At the DFT (r2SCAN) level, NaNb4C2N3 in R-3m shows a magnetic moment of 0.00 μB per atom.